{"compound": "Be₂ScSbO₆", "space_group": "R3̄", "system": "temperature: 300", "method": "r²SCAN", "phonon thermal conductivity along the c axis at 300 K from r2SCAN Boltzmann transport calculations [W/m·K]": 17.59, "ratio of lattice thermal conductivity to coefficient of linear thermal expansion at 300 K (r2SCAN) [MW/m]": 5.55}
{"compound": "tetragonal PbWO₄", "method": "r2SCAN+U", "density ρ [g/cc]": 8.36, "ΔE vs. competing phases [meV/atom]": -62, "measured": "density 8.28 g/cm³ (tetragonal)"}
{"compound": "GeSi₃C₄", "space_group": "Pmn2₁", "method": "G0W0 with spin-orbit coupling", "calculated band gap [eV]": 3.53}
{"compound": "ThPtSb₃", "space_group": "Pbcm", "method": "r²SCAN", "density ρ [g/cc]": 10.24, "ΔE vs. competing phases [meV/atom]": 146, "E_coh [eV per atom]": 4.57, "N(EF) [per eV per atom]": 0.42}